TaWAl [#42]
functional: LDA
V/N: 16.0 A^3/atom

TiMnRhGe [#216], (001)-plane biaxial strain: +0.8%
functional: PBEsol
V/N: 13.1 A^3/atom